Relaxed structures from a DFT study of these cases:
- an O vacancy with added Cl near the interface of amorphous HfO2 on amorphous SiO2
- an O vacancy near the interface of amorphous HfO2 on amorphous SiO2

They can include metastable forms and reference structures, such as a clean host or a free molecule. Learned potentials proposed many of the starting structures, and made any amorphous part.

A periodic cell (ClHf40O149Si35, net moment 1 μB), relaxed in r2SCAN:
225
Lattice="11 0 0 0 11 0 0 0 24.3671" pbc="T T T"
O 7.039 3.71 0.08
Si 7.982 2.382 0.202
Hf 8.061 7.359 0.162
Hf 3.344 10.783 0.208
O 1.244 3.272 0.556
O 0.844 8.759 0.602
O 7 1.275 0.932
Hf 4.353 7.62 0.893
O 9.308 2.806 1.079
O 1.671 0.297 1.242
Hf 10.619 4.601 1.158
O 6.269 8.006 1.221
O 9.053 8.734 1.394
Hf 10.84 10.451 1.408
O 8.74 5.837 1.493
Hf 7.263 10.092 1.471
O 4.007 0.906 1.857
O 3.46 9.294 1.866
O 8.997 0.16 1.966
Hf 2.258 2.117 2.063
O 0.678 5.865 2.269
O 4.16 3.39 2.511
O 3.457 6.718 2.454
Hf 5.661 1.966 2.69
O 0.151 1.349 2.876
O 5.84 10.801 2.925
O 7.38 3.027 2.97
O 0.208 9.162 3.007
Hf 9.237 1.886 3.105
O 9.828 4.123 3.223
Hf 7.92 4.981 3.216
Hf 1.636 7.65 3.188
O 7.537 9.133 3.285
O 1.497 3.443 3.393
Hf 9.341 8.294 3.39
Hf 3.737 10.462 3.492
O 5.992 5.509 3.63
Hf 4.021 5.107 3.661
O 2.546 1.009 3.9
Hf 0.407 4.988 4.319
O 8.359 6.679 4.319
O 8.174 0.598 4.351
O 10.929 7.11 4.368
O 2.765 8.76 4.446
O 5.358 1.7 4.62
O 2.203 5.989 4.571
Hf 6.68 10.096 4.837
Hf 1.131 1.956 4.993
O 10.018 2.308 5.147
O 4.689 10.18 5.215
O 3.896 3.902 5.305
O 9.275 9.111 5.284
O 7.671 4.433 5.439
O 6.151 8.17 5.437
O 4.475 6.306 5.55
O 0.306 0.15 5.715
Hf 6.545 6.219 5.694
O 1.294 3.872 5.804
O 10.194 5.306 5.998
Hf 9.222 0.325 6.057
Hf 4.126 8.37 6.118
Hf 9.844 7.309 6.176
Hf 4.465 2.22 6.325
O 2.453 1.652 6.589
Hf 9.127 3.611 6.564
Hf 2.766 5.171 6.574
O 7.298 10.649 6.679
O 8.066 6.828 7.03
O 8.398 1.829 7.131
O 0.456 8.021 7.115
O 2.774 9.71 7.345
Hf 0.809 10.064 7.298
O 4.893 0.569 7.514
O 3.211 7.007 7.488
O 5.94 2.89 7.575
O 9.764 10.3 7.75
O 3.442 3.708 7.918
O 5.096 8.757 7.878
O 0.01 3.091 7.964
O 1.247 5.53 7.995
O 5.848 5.775 8.002
Hf 6.783 0.977 8.188
Hf 1.832 2.27 8.464
O 8.821 4.273 8.453
O 0.831 0.552 8.662
Hf 1.685 7.438 8.806
Hf 7.79 6.035 8.879
Hf 4.031 10.339 8.911
Hf 5.122 3.998 9.225
Hf 10.848 4.653 9.218
O 9.77 6.512 9.291
Hf 4.909 7.354 9.3
O 3.314 1.263 9.47
O 0.481 9.104 9.479
O 8.418 1.125 9.626
O 6.112 10.447 9.565
O 3.21 8.48 9.684
Hf 10.067 10.799 9.728
O 6.939 7.561 9.816
O 3.87 5.754 9.941
O 5.955 2.187 10.033
O 6.884 4.614 10.143
O 1.399 3.511 10.248
O 1.134 6.2 10.494
Hf 7.966 2.89 10.553
O 9.015 9.239 10.594
O 9.851 3.638 10.841
Hf 10.542 7.776 10.763
O 3.995 3.608 10.99
Hf 7.041 9.361 10.952
O 10.798 0.837 11.192
O 3.896 10.564 11.217
O 5.151 8.306 11.292
Hf 4.195 1.646 11.352
Hf 2.603 5.039 11.425
Hf 0.289 2.573 11.851
Cl 8.957 6.071 12.073
Si 4.178 9.287 12.158
O 7.346 10.856 12.181
O 2.369 1.864 12.325
O 7.831 2.421 12.421
O 0.29 7.951 12.57
O 5.415 1.539 12.883
Si 6.981 1.171 13.034
O 0.952 4.334 12.951
O 3.446 5.865 13.026
O 2.929 8.686 12.988
O 7.269 8.189 13.091
O 5.186 9.76 13.381
Si 8.345 7.152 13.721
Si 1.838 1.424 13.83
O 0.313 1.91 13.76
O 1.97 10.85 14.008
Si 0.093 7.646 14.124
Si 6.085 8.699 14.178
O 9.561 4.156 14.324
Si 0.181 4.55 14.4
Si 4.285 6.028 14.385
O 5.287 7.328 14.4
O 9.513 7.965 14.435
Si 2.36 9.353 14.367
O 7.398 0.924 14.581
O 5.091 4.633 14.638
O 7.71 6.019 14.646
O 0.324 6.144 14.614
O 2.779 2.172 14.889
O 1.07 8.602 14.959
Si 8.417 4.711 15.344
O 6.965 9.405 15.342
O 3.461 9.335 15.554
O 0.691 3.896 15.786
O 3.432 6.273 15.761
Si 7.602 10.882 15.773
O 7.196 3.769 15.857
Si 5.573 3.909 16.016
O 4.899 2.461 16.301
O 9.145 10.927 16.294
Si 3.347 2.011 16.389
O 9.263 5.226 16.606
O 3.049 0.521 16.91
O 0.24 1.473 16.854
Si 3.352 9.955 17.046
O 6.766 0.323 17.076
Si 0.843 2.983 17.108
Si 4.17 6.212 17.213
O 5.032 4.827 17.257
O 2.445 2.937 17.37
O 5.286 7.369 17.424
Si 9.952 0.698 17.482
O 4.732 9.86 17.801
O 2.341 9.077 17.947
Si 8.943 5.709 18.104
O 7.606 6.557 18.109
Si 6.15 10.397 18.228
O 9.1 1.865 18.262
O 3.07 6.497 18.364
O 0.113 3.519 18.464
Si 6.441 7.537 18.549
O 7.018 9.055 18.519
O 10.175 6.611 18.585
O 10.342 10.627 18.637
O 8.695 4.395 19.002
Si 9.675 3.123 19.128
Si 2.594 7.906 19.052
O 5.971 0.277 19.545
O 1.222 7.656 19.801
O 5.924 7.128 20.033
Si 10.684 7.275 19.954
O 3.671 8.402 20.171
Si 9.885 10.24 20.15
O 9.872 8.634 20.295
O 8.405 10.784 20.478
Si 7.009 0.544 20.731
O 9.714 2.81 20.73
O 7.21 2.131 20.822
O 10.503 6.182 21.138
Si 4.747 7.572 21.063
O 10.91 10.928 21.196
Si 8.382 2.854 21.666
O 3.96 6.297 21.672
O 7.867 4.337 22.034
O 6.32 0.014 22.081
O 5.436 8.517 22.208
O 1.013 1.889 22.598
O 5.235 4.248 22.638
Si 0.441 0.355 22.655
Si 10.691 6.582 22.7
O 1.059 7.509 22.667
O 2.622 4.133 22.76
Si 3.906 5.163 22.849
Si 6.155 9.73 23.014
O 1.739 10.297 22.957
O 8.534 2.032 23.069
Si 6.715 4.649 23.146
O 9.455 7.461 23.178
Si 2.01 2.818 23.497
O 6.797 6.184 23.545
Si 1.611 8.7 23.573
O 10.794 5.319 23.711
O 3.215 8.639 23.835
O 7.53 9.339 23.773
O 10.463 0.057 23.874
O 3.152 1.807 24.056
O 3.96 5.944 24.255
O 5.297 10.23 24.318

A periodic cell (ClHf40O149Si35, charge -1), relaxed in r2SCAN:
225
Lattice="11 0 0 0 11 0 0 0 24.3671" pbc="T T T"
O 7.058 3.635 0.108
Si 8.056 2.334 0.199
Hf 8.06 7.335 0.179
Hf 3.292 10.698 0.278
O 0.832 8.591 0.508
O 1.223 3.27 0.563
O 7.095 1.178 0.882
Hf 4.353 7.546 0.957
O 9.362 2.775 1.09
Hf 10.616 4.623 1.148
O 1.554 0.216 1.315
O 8.736 5.699 1.331
O 6.269 8.012 1.282
Hf 10.806 10.192 1.271
O 9.072 8.648 1.459
Hf 7.341 10.058 1.526
O 3.963 0.817 1.883
O 3.446 9.235 1.887
O 9.143 0.134 1.99
Hf 2.25 2.11 2.079
O 0.582 5.925 2.321
O 4.194 3.27 2.407
O 3.403 6.663 2.49
Hf 5.68 1.883 2.64
O 7.424 2.884 2.916
O 5.863 10.761 2.889
O 0.295 1.688 3.015
Hf 7.834 4.874 3.03
O 0.228 9.084 3.006
Hf 9.316 1.877 3.132
O 9.818 4.134 3.218
Hf 1.644 7.601 3.291
O 1.813 3.685 3.358
O 5.877 5.362 3.434
O 7.652 9.21 3.364
Hf 3.697 10.441 3.528
Hf 3.832 4.911 3.597
Hf 9.394 8.256 3.589
O 2.59 1.05 3.953
O 8.225 6.613 4.028
O 8.26 0.57 4.391
Hf 0.338 5.04 4.362
O 2.739 8.792 4.491
O 5.418 1.668 4.586
O 2.186 6.003 4.635
O 10.935 7.095 4.56
Hf 6.676 10.152 4.847
Hf 1.128 2.024 5.004
O 9.995 2.35 5.193
O 4.686 10.214 5.213
O 3.892 3.874 5.32
O 7.582 4.383 5.257
O 6.125 8.221 5.307
Hf 6.542 6.267 5.368
O 9.288 8.949 5.494
O 0.293 0.182 5.61
O 4.522 6.281 5.599
O 1.259 3.908 5.794
O 10.095 5.281 6.045
Hf 9.239 0.313 6.137
Hf 4.144 8.364 6.157
Hf 4.456 2.154 6.277
Hf 8.945 3.619 6.482
O 2.434 1.628 6.598
Hf 2.767 5.194 6.612
Hf 9.861 7.227 6.617
O 7.341 10.586 6.71
O 7.823 6.652 6.937
Hf 0.967 10.1 7.122
O 8.387 1.799 7.172
O 0.61 8.105 7.229
O 2.906 9.805 7.213
O 4.917 0.554 7.486
O 5.945 2.835 7.518
O 3.119 7.047 7.479
O 9.934 10.271 7.763
O 3.399 3.679 7.909
O 5.106 8.694 7.89
O 0.032 3.009 7.981
O 1.235 5.485 8.03
Hf 6.789 0.894 8.222
O 8.781 4.247 8.387
O 5.59 5.711 8.363
Hf 1.822 2.245 8.498
O 1.029 0.36 8.683
O 9.762 6.639 8.665
Hf 7.678 5.988 8.896
Hf 4.011 10.39 8.919
Hf 1.648 7.343 8.973
Hf 5.126 3.829 9.155
Hf 10.727 4.616 9.159
Hf 4.801 7.385 9.363
O 3.389 1.336 9.495
O 6.053 10.386 9.539
O 8.44 0.932 9.64
O 3.118 8.66 9.597
O 6.864 7.563 9.811
O 0.384 8.822 9.843
Hf 10.195 10.612 9.757
O 5.958 2.049 10.026
O 6.864 4.384 10.031
O 3.283 6.134 10.002
O 1.414 3.488 10.251
Hf 7.984 2.731 10.547
O 0.747 6.127 10.543
O 9.914 3.268 10.656
O 8.998 9.178 10.662
O 4.007 3.73 10.936
Hf 7.024 9.35 10.973
O 10.968 0.694 11.169
Cl 8.836 5.652 11.208
Hf 10.327 7.614 11.163
O 5.083 8.356 11.322
O 3.914 10.652 11.309
Hf 4.207 1.718 11.397
Hf 2.463 5.037 11.435
Hf 0.326 2.467 11.83
O 7.235 10.952 12.084
Si 4.202 9.371 12.244
O 2.401 1.895 12.374
O 7.856 2.435 12.451
O 0.465 8.019 12.685
O 5.41 1.661 12.944
O 0.916 4.324 12.913
Si 6.959 1.209 13.044
O 3.361 5.928 12.979
O 7.325 8.379 13.02
O 2.991 8.735 13.099
Si 8.682 7.449 13.417
O 5.231 9.809 13.455
O 0.321 1.867 13.763
Si 1.857 1.437 13.876
O 2.021 10.876 14.109
O 9.575 4.199 14.226
O 7.911 6.197 14.22
Si 0.124 7.74 14.248
Si 6.168 8.697 14.159
Si 4.248 6.108 14.299
O 5.343 7.326 14.312
Si 0.164 4.602 14.359
O 4.976 4.672 14.54
Si 2.433 9.383 14.482
O 7.409 0.875 14.561
O 0.333 6.185 14.607
O 9.593 8.179 14.614
O 2.788 2.221 14.916
Si 8.409 4.935 15.098
O 1.179 8.604 15.103
O 6.998 9.366 15.385
O 7.177 4 15.643
O 0.668 3.916 15.74
O 3.431 6.414 15.69
O 3.542 9.414 15.667
Si 7.609 10.852 15.77
Si 5.571 4.034 15.906
O 4.94 2.579 16.282
O 9.146 10.953 16.302
Si 3.396 2.102 16.402
O 9.178 5.434 16.432
O 0.273 1.498 16.847
O 6.731 0.32 17.041
O 3.148 0.622 16.979
Si 0.853 3.026 17.066
Si 4.183 6.343 17.129
Si 3.388 10.047 17.147
O 5.051 4.964 17.152
O 2.454 3.024 17.354
O 5.298 7.495 17.372
Si 9.984 0.713 17.465
Si 8.9 5.758 17.971
O 2.329 9.189 18.022
O 4.71 9.924 18.004
O 7.572 6.604 18.125
O 9.132 1.859 18.272
O 3.094 6.596 18.301
Si 6.175 10.451 18.263
O 0.11 3.571 18.411
O 10.145 6.606 18.523
Si 6.422 7.602 18.535
O 7.037 9.107 18.562
O 10.387 10.623 18.599
O 8.661 4.399 18.814
Si 9.671 3.176 19.064
Si 2.571 7.951 19.055
O 6.082 0.381 19.55
O 1.186 7.614 19.741
Si 10.645 7.256 19.898
O 5.857 7.158 19.992
Si 9.944 10.237 20.11
O 3.589 8.386 20.256
O 9.86 8.632 20.25
O 8.508 10.854 20.498
O 9.726 2.943 20.683
Si 7.099 0.583 20.759
O 7.257 2.173 20.884
O 10.441 6.173 21.093
Si 4.724 7.565 21.081
O 0.031 10.877 21.13
Si 8.442 2.92 21.678
O 3.994 6.263 21.718
O 7.891 4.379 22.093
O 6.411 10.992 22.08
O 5.459 8.511 22.198
Si 0.481 0.28 22.62
O 1.019 1.827 22.619
O 1.056 7.477 22.551
O 5.251 4.199 22.678
Si 10.678 6.557 22.654
O 2.647 4.065 22.773
Si 3.919 5.114 22.882
Si 6.153 9.729 23.023
O 1.781 10.23 22.968
O 8.652 2.075 23.062
Si 6.719 4.619 23.204
O 9.444 7.425 23.176
Si 1.994 2.777 23.53
Si 1.653 8.601 23.509
O 6.742 6.15 23.634
O 10.844 5.311 23.676
O 7.509 9.32 23.824
O 10.446 10.912 23.772
O 3.231 8.529 23.855
O 3.09 1.755 24.155
O 3.948 5.87 24.302
O 5.226 10.251 24.253

A periodic cell (ClHf40O149Si35, net moment 1 μB), relaxed in r2SCAN:
225
Lattice="11 0 0 0 11 0 0 0 24.3671" pbc="T T T"
O 7.06 3.641 0.118
Si 8.054 2.337 0.201
Hf 8.071 7.338 0.165
Hf 3.294 10.701 0.269
O 0.838 8.597 0.501
O 1.229 3.272 0.564
O 7.093 1.184 0.898
Hf 4.368 7.56 0.943
O 9.366 2.782 1.086
Hf 10.632 4.629 1.147
O 1.565 0.218 1.32
O 8.752 5.706 1.328
O 6.285 8.011 1.288
Hf 10.814 10.197 1.262
O 9.082 8.652 1.457
Hf 7.347 10.053 1.522
O 3.976 0.819 1.876
O 3.433 9.231 1.892
O 9.152 0.14 1.987
Hf 2.264 2.114 2.068
O 0.594 5.939 2.329
O 4.214 3.275 2.396
O 3.422 6.668 2.48
Hf 5.698 1.883 2.621
O 7.436 2.896 2.921
O 5.87 10.757 2.887
O 0.309 1.698 3.016
Hf 7.848 4.883 3.013
O 0.243 9.086 3.002
Hf 9.329 1.885 3.118
O 9.831 4.145 3.222
Hf 1.669 7.614 3.274
O 1.829 3.69 3.355
O 5.897 5.377 3.436
O 7.674 9.222 3.372
Hf 3.71 10.447 3.518
Hf 3.856 4.919 3.572
Hf 9.411 8.256 3.57
O 2.611 1.06 3.952
O 8.244 6.616 4.03
O 8.277 0.584 4.389
Hf 0.358 5.051 4.358
O 2.756 8.793 4.498
O 5.448 1.664 4.578
O 2.208 6.011 4.627
O 10.947 7.105 4.571
Hf 6.691 10.174 4.841
Hf 1.146 2.037 4.99
O 10.007 2.365 5.196
O 4.699 10.222 5.208
O 3.922 3.886 5.307
O 7.589 4.397 5.267
O 6.156 8.238 5.324
Hf 6.568 6.28 5.362
O 9.317 8.943 5.492
O 0.311 0.198 5.613
O 4.546 6.298 5.591
O 1.284 3.915 5.794
Hf 9.257 0.353 6.128
O 10.125 5.297 6.063
Hf 4.171 8.38 6.137
Hf 4.48 2.161 6.252
Hf 8.96 3.645 6.472
O 2.46 1.639 6.593
Hf 2.805 5.199 6.581
Hf 9.883 7.257 6.589
O 7.365 10.616 6.705
O 7.868 6.659 6.951
Hf 0.974 10.106 7.117
O 8.41 1.829 7.183
O 0.626 8.101 7.231
O 2.912 9.809 7.212
O 4.939 0.567 7.476
O 5.964 2.848 7.508
O 3.178 7.048 7.485
O 9.941 10.287 7.756
O 3.424 3.699 7.908
O 5.122 8.731 7.886
O 0.053 2.997 7.987
O 1.265 5.504 8.001
Hf 6.804 0.924 8.205
O 8.824 4.292 8.385
O 5.622 5.72 8.356
Hf 1.857 2.249 8.482
O 1.045 0.366 8.682
O 9.769 6.681 8.798
Hf 7.695 6.003 8.902
Hf 1.712 7.34 8.937
Hf 4.026 10.402 8.899
Hf 5.152 3.84 9.144
Hf 10.779 4.618 9.123
Hf 4.824 7.398 9.333
O 3.417 1.357 9.48
O 6.081 10.419 9.54
O 8.47 0.966 9.638
O 3.144 8.67 9.595
Hf 10.188 10.679 9.732
O 6.878 7.602 9.776
O 0.422 8.842 9.795
O 5.985 2.075 10.023
O 6.906 4.405 10.032
O 3.309 6.148 10.007
O 1.417 3.514 10.241
O 0.769 6.142 10.512
Hf 8.004 2.754 10.554
O 9.884 3.47 10.717
O 9.012 9.208 10.652
O 4.026 3.746 10.924
Hf 10.339 7.637 10.943
Hf 7.014 9.368 10.951
O 10.938 0.797 11.121
O 5.097 8.365 11.299
O 3.912 10.663 11.275
Hf 4.205 1.734 11.388
Hf 2.491 5.047 11.434
Cl 8.656 5.858 11.451
Hf 0.306 2.551 11.825
O 7.26 10.912 12.13
Si 4.174 9.368 12.196
O 2.395 1.945 12.349
O 7.88 2.412 12.447
O 0.253 7.953 12.633
O 5.423 1.652 12.917
O 0.91 4.362 12.923
Si 6.97 1.199 13.049
O 3.376 5.897 13.003
O 2.932 8.733 13.014
O 7.293 8.308 13.053
O 5.186 9.801 13.425
Si 8.518 7.348 13.611
O 0.312 1.895 13.737
Si 1.849 1.462 13.844
O 2.021 10.894 14.028
O 9.556 4.196 14.239
Si 0.07 7.716 14.219
Si 6.104 8.709 14.168
Si 4.249 6.072 14.336
O 5.297 7.335 14.336
Si 0.154 4.599 14.374
O 7.805 6.118 14.398
Si 2.396 9.395 14.407
O 7.388 0.897 14.58
O 5.02 4.658 14.576
O 0.301 6.187 14.63
O 9.533 8.13 14.627
O 2.772 2.224 14.902
O 1.113 8.643 15.002
Si 8.398 4.824 15.198
O 6.959 9.389 15.368
O 3.492 9.38 15.6
O 0.663 3.912 15.747
O 7.173 3.886 15.72
O 3.417 6.349 15.72
Si 7.598 10.866 15.781
Si 5.559 3.974 15.948
O 4.908 2.523 16.289
O 9.143 10.94 16.286
Si 3.358 2.064 16.396
O 9.205 5.322 16.499
O 0.245 1.495 16.837
O 3.075 0.574 16.927
O 6.758 0.325 17.076
Si 0.833 3.015 17.075
Si 3.363 10.005 17.091
O 5.039 4.904 17.19
Si 4.162 6.278 17.166
O 2.434 2.99 17.358
O 5.265 7.446 17.397
Si 9.964 0.706 17.464
O 4.714 9.918 17.901
Si 8.898 5.729 18.02
O 2.34 9.124 17.979
O 7.563 6.578 18.078
O 9.112 1.857 18.266
O 3.069 6.531 18.33
Si 6.161 10.428 18.259
O 0.091 3.561 18.419
O 10.133 6.609 18.538
Si 6.415 7.566 18.535
O 7.014 9.076 18.546
O 10.366 10.618 18.598
O 8.653 4.395 18.894
Si 9.66 3.155 19.086
Si 2.576 7.917 19.05
O 6.031 0.321 19.571
O 1.186 7.628 19.748
Si 10.647 7.259 19.91
O 5.885 7.126 20.005
Si 9.925 10.234 20.113
O 3.619 8.369 20.223
O 9.855 8.63 20.262
O 8.477 10.833 20.487
O 9.723 2.892 20.699
Si 7.07 0.563 20.758
O 7.24 2.154 20.867
O 10.452 6.168 21.097
Si 4.739 7.553 21.075
O 0.008 10.887 21.128
Si 8.424 2.89 21.676
O 3.995 6.263 21.716
O 6.398 -0.001 22.1
O 7.888 4.355 22.091
O 5.463 8.508 22.194
O 1.072 7.475 22.547
Si 0.478 0.289 22.612
O 1.022 1.833 22.614
O 5.252 4.198 22.685
Si 10.695 6.557 22.655
O 2.649 4.072 22.777
Si 3.923 5.118 22.883
Si 6.153 9.723 23.028
O 1.779 10.237 22.958
O 8.626 2.05 23.064
Si 6.723 4.615 23.203
O 9.463 7.429 23.177
Si 1.996 2.781 23.524
Si 1.657 8.608 23.5
O 6.758 6.149 23.625
O 10.861 5.315 23.681
O 3.236 8.545 23.849
O 7.517 9.318 23.82
O 10.451 10.924 23.774
O 3.091 1.758 24.156
O 3.959 5.883 24.3
O 5.235 10.226 24.276

A periodic cell (ClHf40O149Si35, net moment 1 μB), relaxed in r2SCAN:
225
Lattice="11 0 0 0 11 0 0 0 24.3671" pbc="T T T"
O 7.065 3.651 0.123
Si 8.044 2.333 0.204
Hf 8.094 7.339 0.159
Hf 3.306 10.713 0.253
O 0.831 8.622 0.478
O 1.252 3.258 0.557
O 7.079 1.189 0.91
Hf 4.387 7.587 0.93
O 9.376 2.778 1.061
Hf 10.662 4.626 1.139
O 1.591 0.231 1.289
O 8.786 5.709 1.305
O 6.312 8.003 1.288
Hf 10.829 10.225 1.253
O 9.097 8.667 1.448
Hf 7.351 10.057 1.516
O 3.997 0.826 1.859
O 3.425 9.233 1.894
O 9.154 0.151 1.973
Hf 2.284 2.111 2.062
O 0.644 5.931 2.304
O 4.229 3.284 2.396
O 3.456 6.682 2.467
Hf 5.715 1.895 2.627
O 7.455 2.909 2.903
O 5.877 10.768 2.892
O 0.33 1.679 2.995
Hf 7.876 4.893 2.986
O 0.279 9.112 2.982
Hf 9.356 1.897 3.098
O 9.859 4.151 3.198
Hf 1.707 7.635 3.259
O 1.833 3.669 3.362
O 5.924 5.4 3.398
O 7.692 9.252 3.369
Hf 9.44 8.293 3.543
Hf 3.737 10.45 3.514
Hf 3.902 4.942 3.561
O 2.638 1.062 3.937
O 8.275 6.646 3.982
Hf 0.403 5.058 4.335
O 8.304 0.616 4.381
O 10.982 7.12 4.521
O 2.796 8.794 4.499
O 5.494 1.683 4.593
O 2.248 6.019 4.612
Hf 6.716 10.217 4.842
Hf 1.192 2.06 4.98
O 10.054 2.385 5.172
O 7.608 4.423 5.223
O 4.723 10.249 5.211
O 3.965 3.905 5.295
Hf 6.612 6.325 5.318
O 6.185 8.279 5.313
O 9.369 9.001 5.46
O 0.365 0.223 5.612
O 4.591 6.322 5.577
O 1.326 3.931 5.795
O 10.156 5.307 6.008
Hf 9.31 0.372 6.107
Hf 4.218 8.403 6.143
Hf 4.538 2.204 6.273
Hf 8.978 3.669 6.419
Hf 9.936 7.285 6.522
O 2.517 1.673 6.588
Hf 2.853 5.215 6.574
O 7.412 10.642 6.706
O 7.901 6.702 6.881
Hf 1.027 10.124 7.113
O 8.462 1.854 7.162
O 0.707 8.125 7.157
O 2.971 9.835 7.205
O 4.997 0.602 7.483
O 6.038 2.887 7.529
O 3.25 7.055 7.499
O 9.996 10.339 7.749
O 3.504 3.729 7.915
O 5.179 8.751 7.902
O 0.093 2.977 8.013
O 1.31 5.521 7.968
Hf 6.872 0.957 8.201
O 8.883 4.349 8.313
O 5.676 5.746 8.389
Hf 1.907 2.268 8.474
O 9.838 6.811 8.607
O 1.134 0.369 8.697
Hf 7.779 6.037 8.846
Hf 1.751 7.367 8.912
Hf 4.062 10.432 8.894
Hf 10.812 4.638 9.095
Hf 5.238 3.885 9.171
Hf 4.87 7.415 9.343
O 3.479 1.4 9.477
O 8.501 0.999 9.641
O 3.178 8.7 9.585
O 6.125 10.458 9.555
O 0.433 8.855 9.732
Hf 10.248 10.684 9.726
O 6.948 7.58 9.847
O 3.333 6.201 10.049
O 6.039 2.131 10.051
O 7.035 4.479 10.09
O 1.436 3.542 10.249
O 0.776 6.135 10.434
Hf 8.037 2.766 10.594
O 9.015 9.237 10.607
Hf 10.223 7.549 10.681
O 9.864 3.617 10.762
O 4.059 3.795 10.919
Hf 7.026 9.388 10.945
O 10.928 0.872 11.092
O 5.11 8.403 11.295
O 3.918 10.701 11.26
Hf 4.212 1.776 11.386
Hf 2.497 5.073 11.429
Hf 0.295 2.619 11.813
Cl 8.657 6.031 12.11
Si 4.137 9.387 12.163
O 7.267 10.845 12.228
O 2.403 2.022 12.342
O 7.924 2.362 12.477
O 0.052 7.789 12.468
O 5.443 1.657 12.903
O 0.841 4.388 12.944
O 2.854 8.731 12.907
Si 6.976 1.18 13.08
O 3.353 5.835 13.072
O 7.162 8.207 13.151
O 5.085 9.803 13.452
O 0.298 1.913 13.711
Si 1.837 1.493 13.814
Si 8.212 7.149 13.796
O 2.04 10.924 13.935
Si 10.971 7.645 14.052
Si 5.979 8.72 14.224
O 9.481 4.213 14.331
Si 2.285 9.395 14.291
Si 0.102 4.601 14.407
Si 4.201 6.019 14.42
O 5.173 7.345 14.426
O 9.412 7.964 14.449
O 7.333 0.92 14.634
O 5.035 4.635 14.671
O 0.275 6.189 14.651
O 7.602 6.048 14.778
O 0.924 8.707 14.778
O 2.737 2.23 14.909
Si 8.345 4.714 15.386
O 6.868 9.413 15.398
O 3.316 9.296 15.537
O 0.633 3.905 15.768
O 3.36 6.245 15.807
Si 7.558 10.87 15.813
O 7.139 3.745 15.879
Si 5.518 3.897 16.042
O 4.849 2.445 16.334
O 9.12 10.912 16.273
Si 3.291 2.013 16.406
O 9.224 5.173 16.644
O 0.191 1.486 16.831
O 2.971 0.511 16.884
Si 3.297 9.947 17.019
Si 0.787 2.997 17.092
O 6.796 0.33 17.154
Si 4.113 6.187 17.248
O 4.986 4.81 17.291
O 2.386 2.94 17.381
Si 9.914 0.697 17.462
O 5.22 7.357 17.454
O 4.72 9.89 17.699
O 2.343 9.071 17.98
Si 8.897 5.694 18.125
O 7.558 6.541 18.096
Si 6.11 10.384 18.249
O 9.066 1.86 18.254
O 3.024 6.47 18.409
O 0.062 3.531 18.45
O 10.127 6.614 18.574
Si 6.393 7.509 18.562
O 6.952 9.03 18.553
O 10.312 10.614 18.603
O 8.652 4.391 19.041
Si 9.636 3.117 19.125
Si 2.572 7.894 19.081
O 5.916 0.229 19.592
O 1.176 7.674 19.791
Si 10.643 7.275 19.941
O 5.899 7.075 20.045
Si 9.871 10.235 20.12
O 3.651 8.366 20.212
O 9.826 8.631 20.285
O 8.401 10.8 20.465
Si 6.99 0.524 20.746
O 9.696 2.784 20.722
O 7.183 2.115 20.841
O 10.461 6.167 21.111
Si 4.745 7.537 21.091
O 10.949 10.906 21.128
Si 8.374 2.828 21.67
O 3.973 6.261 21.718
O 7.875 4.308 22.075
O 6.345 10.989 22.114
O 5.466 8.485 22.214
O 1.103 7.463 22.549
Si 0.469 0.302 22.597
O 1.03 1.841 22.594
O 5.254 4.207 22.691
Si 10.723 6.553 22.665
O 2.653 4.08 22.779
Si 3.924 5.123 22.891
O 1.77 10.245 22.923
Si 6.156 9.705 23.043
O 8.561 1.998 23.061
Si 6.732 4.612 23.197
O 9.502 7.436 23.19
Si 2.01 2.776 23.51
Si 1.659 8.625 23.484
O 6.796 6.151 23.598
O 10.89 5.303 23.674
O 3.238 8.573 23.84
O 7.538 9.318 23.806
O 10.456 10.956 23.774
O 3.118 1.751 24.114
O 3.977 5.903 24.299
O 5.258 10.181 24.319
